Simulation summary

Rb6OsF12 [R-3, #148] was studied in r²SCAN, where its closest Os–F contact distance equals 1.89 angstrom and its closest Rb–F contact distance equals 2.63 angstrom.
Ca2CeHfAs4 [P2/m, #10] was studied in r²SCAN, where its occupation n_5d per Ce atom equals 2.3, its occupation n_4f per Ce atom equals 1.0, its Ce 4f-band center vs. VBM (occupied states) equals -0.79 eV, its occupation n_5d per Hf atom equals 2.7, its occupation n_4s per As atom equals 1.6 and its As 4s-band center vs. VBM (occupied states) equals -9.98 eV.
Within r2SCAN+rVV10, La2GaSe [Cmcm, #63] is found to have an occupation n_4p per Ga atom of 2.2, a mean energy of the filled gallium 4p states measured from the Fermi level of -1.40 eV, an occupation n_4p per Se atom of 4.5 and a mean energy of the filled selenium 4p states measured from the Fermi level of -4.26 eV.
Within r²SCAN, Ba2Pd4PtSb3 [P-4m2, #115] is found to have an optical reflectivity R at 450 nm of 33 %, an optical reflectivity R at 550 nm of 50 %, an optical reflectivity R at 633 nm of 47 % and an optical reflectivity R at 650 nm of 47 %.